According to DFT-HSE06, the (010) AgF8La2 surface (C2/m) (11.3 Å film) has a work function of 6.52 eV.
At the DFT (LDA) level, the (110) RuTa2 surface (P4/mmm) (4.5 Å film) shows a work function of 4.67 eV.
According to r2SCAN+rVV10, the (11-20) CSc3 surface (R-3m) (6.5 Å film) has a work function of 3.06 eV.
According to DFT-HSE06, a (11-20) surface slab of Co2Ni7 (about 8 Å thick ({211} on the underlying cubic axes)) (remark: doubtful) has a work function of 4.15 eV.
At the DFT-HSE06 level, a (001) surface slab of Au2Ga5 (about 10 Å thick (on the ordered crystal's own axes), with Hg for the outermost Au) shows a work function of 4.17 eV.
At the DFT-r2SCAN level, the (010) surface of Ti5Ge (Cmmm) (12.7 Å film) shows a work function of 4.60 eV.
According to DFT-PBEsol, a (001) film of CuSn2 (about 12 Å thick, with Sb for the outermost Sn) (remark: doubtful) has a work function of 4.47 eV.
According to r2SCAN+rVV10, the (110) AuCaPtSr surface (F-43m) (5.1 Å film) (remark: doubtful) has a work function of 2.49 eV.